Computed values

BEEF-vdW on rescaled rev-vdW-DF2 geometries predicts that a single N impurity on a lattice site in the uppermost plane of the stepped (321) surface of Mo (N displaced from the lattice site after relaxation) (remark: the same calculation in rev-vdW-DF2 missed its lab check on pure metals; metastable, as the impurity lies lower away from the site) has a ΔE_sub (N from NH3(g) − 3/2 H2(g), Mo to Mo(s)) of -0.27 eV and an E_segr from a like site at 4.0 Å depth to this site (negative if exothermic) of -2.87 eV.
rev-vdW-DF2 predicts that the P_Si defect 4.9 Å beneath the Ni/Si-terminated (111) surface of NiSi (indices refer to a cell with b < a < c) (remark: this method missed its lab check on pure metals) has a ΔE_sub (P from PH3(g) − 3/2 H2(g), Si to Si(s)) of -0.16 eV.
BEEF-vdW on rescaled rev-vdW-DF2 geometries gives a substitutional Si impurity at a lattice site 4.6 Å beneath the (110) surface of Ta (remark: the same calculation in rev-vdW-DF2 missed its lab check on pure metals) a substitutional formation energy E_form (Si supplied by solid silicon, Ta removed to solid tantalum) of -0.48 eV.
r2SCAN+rVV10 on rescaled rev-vdW-DF2 geometries predicts that Ag placed in a single Ti vacancy 4.2 Å below the γ-TiAl(110) surface with Al termination (indices in the basis of the four-atom cell's lattice vectors) (remark: the same calculation in rev-vdW-DF2 missed its lab check on pure metals; the slab may have a lower magnetic state) has a substitutional formation energy E_form (Ag supplied by solid silver, Ti removed to solid titanium) of 0.96 eV.
RPBE on rescaled rev-vdW-DF2 geometries gives Ga_Cu in the outermost atomic layer of Cu(100) (remark: the same calculation in rev-vdW-DF2 missed its lab check on pure metals) a ΔE_sub (Ga from GaH3(g) − 3/2 H2(g), Cu to Cu(s)) of -1.81 eV and an E_segr from a like site at 5.4 Å depth to this site (negative if exothermic) of -0.28 eV.
r2SCAN+rVV10 on rescaled rev-vdW-DF2 geometries gives F in place of one Si atom 5.1 Å below the Si-terminated C49-TiSi2(021) surface (axes a < c < b) (remark: the same calculation in rev-vdW-DF2 missed its lab check on pure metals; the real surface would probably be partly covered by its own adatoms) a substitution energy ΔE_sub (F source: HF gas minus 0.5 H2, Si sink: solid Si) of 2.08 eV.
r2SCAN+rVV10 on rescaled rev-vdW-DF2 geometries gives Cl in place of one Si atom 0.4 Å below the Si-terminated ZrSi2(021) surface (axes c < a < b) (remark: the same calculation in rev-vdW-DF2 missed its lab check on pure metals) a substitution energy ΔE_sub (Cl source: HCl gas minus 0.5 H2, Si sink: solid Si) of -1.19 eV and an E_segr from a like site at 5.3 Å depth to this site (negative if exothermic) of -2.95 eV.
rev-vdW-DF2 predicts that the N_Nb defect 1.2 Å beneath the Si-terminated (10-12) surface of NbSi2 (N displaced from the lattice site after relaxation) (remark: this method missed its lab check on pure metals) has a ΔE_sub (N from NH3(g) − 3/2 H2(g), Nb to Nb(s)) of 3.20 eV and an E_segr from a like site at 4.1 Å depth to this site (negative if exothermic) of -1.75 eV.
BEEF-vdW on rescaled rev-vdW-DF2 geometries predicts that Mo-substituted IrSi(011) (Si-terminated, one Si → Mo, site depth 4.5 Å) (indices refer to a cell with b < a < c) (remark: the same calculation in rev-vdW-DF2 missed its lab check on pure metals; a whole plane shifted sideways, so it may depend on the slab's size) has a substitutional formation energy E_form (Mo supplied by solid molybdenum, Si removed to solid silicon) of 2.26 eV.
RPBE on rescaled rev-vdW-DF2 geometries predicts that Cl in place of one Al atom 2.1 Å below the Al/Co-terminated CoAl(110) surface (remark: the same calculation in rev-vdW-DF2 missed its lab check on pure metals) has a substitution energy ΔE_sub (Cl source: HCl gas minus 0.5 H2, Al sink: solid Al) of 5.12 eV and an E_segr from a like site at 4.1 Å depth to this site (negative if exothermic) of -0.78 eV.
DFT-r2SCAN gives Mo substituted at the Ti position in non-crystalline TiN (arithmetic mean over sites) (remark: not checked against measurements; a learned potential made the glass) a substitutional formation energy referenced to bulk Mo and bulk Ti of 2.46 eV.
rev-vdW-DF2 gives Cl in place of one Ru atom 0.3 Å below the Ru(10-11) surface (Cl relaxes off the site) (remark: this method missed its lab check on pure metals) a substitution energy ΔE_sub (Cl source: HCl gas minus 0.5 H2, Ru sink: solid Ru) of -0.45 eV and an E_segr from a like site at 4.4 Å depth to this site (negative if exothermic) of -4.76 eV.